Computed values

r2SCAN with half a core hole run on underdense amorphous InGaZnO4 of density 5.24 g/cm³, O atom (neighbours Ga at 1.89 Å (which has 4 O), Zn at 1.94 Å (4 O), In at 2.17 Å (5 O), Zn at 2.21 Å (4 O)), non-defective cell, melt-quench realization 1, spectrum broadened by 1 eV, photon energies calibrated using the experimental ZnO peak (remark: such values missed their lab check; a learned potential made the glass) finished: O K-edge absorption onset at a cross section of 0.25 Mb = 532.47 eV, O K-edge absorption centroid position in the 528–548 eV window = 538.48 eV, O K-edge absorption peak energy (single peak) = 536.8 eV